Computed values

Task: estimate the r2SCAN+rVV10 result for monolayer MoTe2 with an adsorbed Mg_5 cluster (most stable flat-lying geometry).
Answer: d_min(Mg-Mg) in the cluster 3.02 Å, shortest distance to a surface Te atom 3.06 Å, Q_Bader of the cluster 2.32 e, net Hirshfeld spin moment of the cluster 0.0 μ_B and cluster/support interaction energy with the isolated cluster kept at its adsorbed geometry (positive for attraction) 2.70 eV

Task: estimate the r2SCAN+rVV10 result for a 4-atom Mg cluster on α-cristobalite SiO2(101) with 4.9 F per nm² (lowest heaped or upright form).
Answer: d_min(Mg-Mg) in the cluster 3.03 Å, shortest distance to a surface F atom 3.37 Å, Q_Bader of the cluster 0.15 e, net Hirshfeld spin moment of the cluster 0.0 μ_B and cluster/support interaction energy with the isolated cluster kept at its adsorbed geometry (positive for attraction) 0.28 eV

Task: estimate the r2SCAN+rVV10 result for Mg_5 on clean monoclinic HfO2(-111) (most stable flat-lying geometry).
Answer: d_min(Mg-Mg) in the cluster 2.87 Å, shortest distance to a surface O atom 1.94 Å, net Hirshfeld spin moment of the cluster 0.1 μ_B and cluster/support interaction energy with the isolated cluster kept at its adsorbed geometry (positive for attraction) 5.82 eV